At the r2SCAN+rVV10 level, orthorhombic chromium selenide bromide (CrSeBr) in Pmmn shows a ρ of 4.94 g/cm^3, a signed distance to the hull of all other phases (positive above) of 9 meV per atom and a cohesion energy of 3.59 eV atom⁻¹.